[r²SCAN] polar orthorhombic (Pca21) ZrO2 with Ti on 6.25% of the cation sites, clamped to the polar phase's (001) plane at -3% biaxial strain, in its own lowest orientation, one quasi-random Zr30Ti2O64 cell (remark: not checked against measurements): shortest cell edge in the pseudocubic setting = 4.901 Å, middle pseudocubic lattice parameter = 5.129 Å, longest pseudocubic axis = 5.334 Å
[r²SCAN] antipolar orthorhombic (Pbca) ZrO2 with Ba on 3.12% of the cation sites and compensating vacancies on 1.56% of the O sites, clamped to the polar phase's (111) plane at -3% biaxial strain, in its own lowest orientation, one quasi-random Zr31BaO63 cell (remark: not checked against measurements): shortest cell edge in the pseudocubic setting = 5.006 Å, middle pseudocubic lattice parameter = 5.085 Å, longest pseudocubic axis = 5.234 Å
[LDA] Al:HfO2 in the antipolar Pbca phase, 6.25 cation% Al, with compensating V_O on 1.56% of O sites, clamped to the polar phase's (001) plane at 0% biaxial strain, in its own lowest orientation, one quasi-random Hf30Al2O63 cell (remark: not checked against measurements): shortest cell edge in the pseudocubic setting = 4.937 Å, middle pseudocubic lattice parameter = 4.959 Å, longest pseudocubic axis = 5.167 Å
[r2SCAN+rVV10] Y/Nb co-doped tetragonal ZrO2 (P42/nmc) with 6.25% Y and 6.25% Nb on the cation sites, clamped to the polar phase's (001) plane at -2% biaxial strain, in its own lowest orientation, one quasi-random Zr28Y2Nb2O64 cell (remark: not checked against measurements): shortest cell edge in the pseudocubic setting = 4.968 Å, middle pseudocubic lattice parameter = 5.170 Å, longest pseudocubic axis = 5.215 Å
[HSE] monoclinic (P21/c) ZrO2 with Ge on 6.25% of the cation sites, stress-free, one quasi-random Zr30Ge2O64 cell (remark: not checked against measurements): shortest cell edge in the pseudocubic setting = 5.132 Å, middle pseudocubic lattice parameter = 5.145 Å, longest pseudocubic axis = 5.354 Å
[r2SCAN+rVV10] HfO2:Ca (Pca2₁, 3.12% cation-site substitution, 1.56% of O sites vacant for charge balance), clamped to the polar phase's (001) plane at -1% biaxial strain, in its own lowest orientation, one quasi-random Hf31CaO63 cell (remark: not checked against measurements): shortest cell edge in the pseudocubic setting = 4.971 Å, middle pseudocubic lattice parameter = 5.096 Å, longest pseudocubic axis = 5.183 Å
[LDA] La-doped m-ZrO2 (P21/c), 6.25 cat% La, with 1.56% compensating O vacancies, clamped to the polar phase's (001) plane at -1% biaxial strain, in its own lowest orientation, one quasi-random Zr30La2O63 cell (remark: not checked against measurements): shortest cell edge in the pseudocubic setting = 4.991 Å, middle pseudocubic lattice parameter = 5.187 Å, longest pseudocubic axis = 5.284 Å
[LDA] antipolar orthorhombic (Pbca) ZrO2 with Ce on 12.5% of the cation sites, with the dopants filling adjacent cation planes in turn, normal to the polar phase's c axis, stress-free, Zr28Ce4O64 cell: shortest cell edge in the pseudocubic setting = 5.049 Å, middle pseudocubic lattice parameter = 5.083 Å, longest pseudocubic axis = 5.238 Å